| Compound | System | Functional | Electron affinity [eV] |
|---|---|---|---|
| lead sulfide | slab model of the (110) surface, ca. 8 Å thick | HSE06 hybrid DFT | 3.15 |